Simulation summary

Ti(N(CH3)2)2Cl2 adsorbed on Al-terminated γ-TiAl(110) by RPBE//rev-vdW-DF2 (remark: the same calculation in rev-vdW-DF2 missed its lab check) => adsorbate binding energy (negative = attractive) -0.43 eV, formation energy referenced to solid Ti and gas-phase CH₄, NH₃, HCl and H₂ 0.61 eV
tBuCOOH adsorbed on amorphous Al2O3 with 7.2 OH per nm², molecularly adsorbed at 0.90 per nm² by rev-vdW-DF2//r²SCAN+rVV10 (remark: not checked against measurements; one small patch, and a learned potential made the glass; the surface is metastable, as it has a lower form) => electronic adsorption energy ΔE_ads, exothermic negative -1.41 eV
adsorbed C₂H₂ on Mo(110) by RPBE//rev-vdW-DF2 (remark: the same calculation in rev-vdW-DF2 missed its lab check) => adsorbate binding energy (negative = attractive) -3.41 eV, formation energy (reference species: CH₄(g), H₂(g)) 1.12 eV
BF₃ on the clean Ti-terminated TiN(111) surface, molecularly adsorbed at 1.08 per nm² by vdW-DF2 (remark: the same calculation in r2SCAN+rVV10 missed its lab check) => electronic adsorption energy ΔE_ads, exothermic negative -1.38 eV
AlMe2Cl on the (0001) face of bare Ru, molecularly adsorbed at 0.99 per nm² by RPA@PBEsol//r²SCAN+rVV10 (remark: not checked against measurements; counts from the monomer, though the vapour can be largely dimers; at best metastable, as a reacted form is lower in r2SCAN+rVV10) => electronic adsorption energy ΔE_ads, exothermic negative -1.55 eV
CH3 adsorbed on Al-terminated θ-CuAl2(001) precovered with 15.7 Al per nm², in-plane cell area 1.46 nm² by r²SCAN+rVV10//rev-vdW-DF2 (remark: the same calculation in rev-vdW-DF2 missed its lab check on clean surfaces) => adsorbate binding energy (negative = attractive) -2.28 eV, E_ads − E_ads(clean surface), positive if weaker -0.17 eV
adsorbed N₂H₄ on β-Si₃N₄(0001) with surface densities of 6.0 nm⁻² OH and 6.0 nm⁻² NH, molecularly adsorbed at 0.67 per nm² by ωB97M-V//r²SCAN+rVV10 (remark: not checked against measurements; the surface is metastable, as it has a lower form) => electronic adsorption energy ΔE_ads, exothermic negative -0.81 eV
C₂H₆ on hydroxyl-covered wurtzite ZnO (101̄0) with μ1-OH, bridging OH and H₂O densities of 3.0, 3.0 and 3.0 nm⁻², respectively, molecularly adsorbed at 0.75 per nm² by HSE06-D3//r²SCAN+rVV10 (remark: not checked against measurements) => electronic adsorption energy ΔE_ads, exothermic negative -0.26 eV
F₂ adsorbed on hydroxylated α-cristobalite SiO₂(101) with 4.9 single Si–OH groups per nm², molecularly adsorbed at 0.61 per nm² by HSE06-D3//r²SCAN+rVV10 (remark: the same calculation in r2SCAN+rVV10 missed its lab check; at best metastable, as a reacted form is lower in r2SCAN+rVV10) => electronic adsorption energy ΔE_ads, exothermic negative -0.07 eV
BCl₃ on the Ge(100)-(2×1):H surface, one H on every dimer atom, molecularly adsorbed at 0.78 per nm² by HSE06-D3//r²SCAN+rVV10 (remark: not checked against measurements) => electronic adsorption energy ΔE_ads, exothermic negative -0.42 eV
MoO₂Cl₂(ads) on Mo₅Si₃(110) with Si termination by rev-vdW-DF2 (remark: this method missed its lab check) => adsorbate binding energy (negative = attractive) -2.66 eV, formation energy referenced to solid Mo and gas-phase HCl, H₂O and H₂ -3.16 eV
atomic S adsorbed on fluorinated monoclinic HfO2(-111), with 18.3 F per nm², θ = 0.76 nm⁻² by ωB97M-V//r²SCAN+rVV10 (remark: not checked against measurements; the surface is metastable, as it has a lower form; a bond of the surface opens) => electronic adsorption energy ΔE_ads, exothermic negative -1.02 eV